Computed values

PET-OMAD-S (machine-learned potential) gives Al₄AsN₃ (space group Pm3̄m) (remark: doubtful: the cell and its end members may not have kept one structure) an enthalpy of mixing ΔH_mix from the Fm3̄m end members AlN and AlAs of 764.5 meV atom⁻¹.